Calculated properties

| Formula | Space group | Method | Result |
|---|---|---|---|
| Pd6RhV2 | C2/m, #12 | DFT (r2SCAN) | elastic modulus c46 3.7 GPa |
| Ba(OH)Br (barium hydroxybromide) | Pnma, #62 | DFT (r2SCAN) | elastic modulus c44 9.3 GPa; elastic modulus c55 11.3 GPa; elastic modulus c66 9.0 GPa |
| Pt4Pd3Mn | C2/m, #12 | DFT (r2SCAN) | elastic modulus c44 79.7 GPa; elastic modulus c55 47.1 GPa; elastic modulus c66 52.8 GPa; elastic modulus c15 8.4 GPa; elastic modulus c25 -18.5 GPa; elastic modulus c35 9.7 GPa |
| MgCa12Ba3 | P4/mmm, #123 | DFT (r2SCAN) | elastic modulus c11 26.6 GPa; elastic modulus c12 5.8 GPa; elastic modulus c13 14.2 GPa; elastic modulus c33 14.9 GPa; elastic modulus c44 13.9 GPa; elastic modulus c66 6.8 GPa |
| AlPdRhHf | F-43m, #216 | DFT (r2SCAN) | elastic modulus c11 209 GPa; elastic modulus c12 175 GPa; elastic modulus c44 62.6 GPa |
| CrCo5O12 | P-1, #2 | r2SCAN+U+rVV10 | elastic modulus c24 0.2 GPa; elastic modulus c25 5.7 GPa; elastic modulus c26 -9.6 GPa; elastic modulus c34 0.0 GPa; elastic modulus c35 0.0 GPa; elastic modulus c36 -1.6 GPa |
| RhNi3As8 | P2/m, #10 | DFT (r2SCAN) | elastic modulus c11 193 GPa; elastic modulus c12 127 GPa; elastic modulus c13 65.8 GPa; elastic modulus c22 182 GPa; elastic modulus c23 57.1 GPa; elastic modulus c33 293 GPa |
| NiMn2 | Pnma, #62 | DFT (r2SCAN) | elastic modulus c11 222 GPa; elastic modulus c12 94.2 GPa; elastic modulus c13 42.3 GPa; elastic modulus c22 160 GPa; elastic modulus c23 65.3 GPa; elastic modulus c33 247 GPa |
| Cr2GaNaO8 | C2/m, #12 | DFT (r2SCAN) | elastic modulus c46 -3.7 GPa |
| Ga3Ni2La3 | C2/m, #12 | DFT (r2SCAN) | elastic modulus c46 -3.5 GPa |
| SrBi2 | P21/m | r2SCAN+rVV10 | elastic modulus c46 0.5 GPa |
| Péligot's salt (KCrO3Cl) | - | DFT (r2SCAN) | elastic modulus c11 21.7 GPa; elastic modulus c12 12.3 GPa; elastic modulus c13 6.6 GPa; elastic modulus c22 38.1 GPa; elastic modulus c23 9.6 GPa; elastic modulus c33 38.7 GPa |
| VWCr3 | Cmcm | DFT (r2SCAN) | elastic modulus c44 88.1 GPa; elastic modulus c55 149 GPa; elastic modulus c66 87.7 GPa |
| Ti3La4O8S4 | C2, #5 | DFT (r2SCAN) | elastic modulus c11 129 GPa; elastic modulus c12 60.9 GPa; elastic modulus c13 77.4 GPa; elastic modulus c22 138 GPa; elastic modulus c23 77.5 GPa; elastic modulus c33 193 GPa |
| Ta2O5 (tantalum(V) oxide) | Cm, #8 | DFT (r2SCAN) | elastic modulus c44 69.7 GPa; elastic modulus c55 85.2 GPa; elastic modulus c66 62.9 GPa; elastic modulus c15 -28.7 GPa; elastic modulus c25 20.6 GPa; elastic modulus c35 -37.6 GPa |
| Zr5TaGe4 | P4/m | DFT (r2SCAN) | elastic modulus c11 278 GPa; elastic modulus c12 76.0 GPa; elastic modulus c13 91.5 GPa; elastic modulus c33 210 GPa; elastic modulus c44 106 GPa; elastic modulus c66 81.5 GPa |
| Hg2CdO6S | P-1, #2 | DFT (r2SCAN) | elastic modulus c24 -4.0 GPa; elastic modulus c25 0.4 GPa; elastic modulus c26 1.1 GPa; elastic modulus c34 -2.5 GPa; elastic modulus c35 0.0 GPa; elastic modulus c36 6.5 GPa |
| In4CuSbS8 | R3m, #160 | DFT (r2SCAN) | elastic modulus c11 113 GPa; elastic modulus c12 54.8 GPa; elastic modulus c13 49.6 GPa; elastic modulus c33 108 GPa; elastic modulus c44 22.3 GPa; elastic modulus c14 9.8 GPa |
| CuSbSe | Pnma, #62 | DFT (r2SCAN) | elastic modulus c11 103 GPa; elastic modulus c12 27.1 GPa; elastic modulus c13 47.3 GPa; elastic modulus c22 97.5 GPa; elastic modulus c23 46.0 GPa; elastic modulus c33 80.2 GPa |
| UCeSbN2 | I4mm, #107 | DFT (r2SCAN) | elastic modulus c11 190 GPa; elastic modulus c12 68.2 GPa; elastic modulus c13 42.8 GPa; elastic modulus c33 108 GPa; elastic modulus c44 29.2 GPa; elastic modulus c66 93.2 GPa |
| AuAgCaSr | Amm2, #38 | DFT (r2SCAN) | elastic modulus c11 64.3 GPa; elastic modulus c12 32.5 GPa; elastic modulus c13 33.4 GPa; elastic modulus c22 52.1 GPa; elastic modulus c23 27.0 GPa; elastic modulus c33 63.1 GPa |
| Mg3Si2 | C2/c, #15 | DFT (r2SCAN) | elastic modulus c44 27.2 GPa; elastic modulus c55 49.2 GPa; elastic modulus c66 0.8 GPa; elastic modulus c15 -19.4 GPa; elastic modulus c25 11.9 GPa; elastic modulus c35 0.9 GPa |
| CaMn2P4O14 | P1, #1 | r2SCAN+U | elastic modulus c11 118 GPa; elastic modulus c12 37.4 GPa; elastic modulus c13 27.0 GPa; elastic modulus c22 194 GPa; elastic modulus c23 38.0 GPa; elastic modulus c33 55.2 GPa |
| MnV3P4O16 | Pm, #6 | r2SCAN+U | elastic modulus c11 129 GPa; elastic modulus c12 15.5 GPa; elastic modulus c13 54.2 GPa; elastic modulus c22 153 GPa; elastic modulus c23 6.5 GPa; elastic modulus c33 152 GPa |
| Ru7U4As6 | Im-3m, #229 | DFT (r2SCAN) | elastic modulus c11 290 GPa; elastic modulus c12 119 GPa; elastic modulus c44 95.0 GPa |
| Al2Ni4Y2La | C2/m, #12 | DFT (r2SCAN) | elastic modulus c46 4.8 GPa |
| La14YAl | P4/mmm | DFT (r2SCAN) | elastic modulus c11 51.9 GPa; elastic modulus c12 8.1 GPa; elastic modulus c13 20.4 GPa; elastic modulus c33 35.2 GPa; elastic modulus c44 22.0 GPa; elastic modulus c66 10.9 GPa |
| NbLa5N6 | C2/m, #12 | DFT (r2SCAN) | elastic modulus c44 76.9 GPa; elastic modulus c55 81.7 GPa; elastic modulus c66 68.8 GPa; elastic modulus c15 5.6 GPa; elastic modulus c25 -5.5 GPa; elastic modulus c35 1.3 GPa |
| Al4Ga2Zn5 | C2/m, #12 | DFT (r2SCAN) | elastic modulus c11 72.5 GPa; elastic modulus c12 59.7 GPa; elastic modulus c13 50.0 GPa; elastic modulus c22 131 GPa; elastic modulus c23 57.5 GPa; elastic modulus c33 116 GPa |
| Ba2Cu3Au | Fmmm | DFT (r2SCAN) | elastic modulus c11 61.1 GPa; elastic modulus c12 32.2 GPa; elastic modulus c13 32.4 GPa; elastic modulus c22 79.5 GPa; elastic modulus c23 38.6 GPa; elastic modulus c33 79.2 GPa |
| TaS4 | C2/c, #15 | r2SCAN+rVV10 | elastic modulus c11 90.1 GPa; elastic modulus c12 11.1 GPa; elastic modulus c13 35.8 GPa; elastic modulus c22 26.9 GPa; elastic modulus c23 8.9 GPa; elastic modulus c33 36.9 GPa |
| Pt2MgYP2 | P6_3/mmc, #194 | DFT (r2SCAN) | elastic modulus c11 249 GPa; elastic modulus c12 166 GPa; elastic modulus c13 67.9 GPa; elastic modulus c33 128 GPa; elastic modulus c44 51.5 GPa |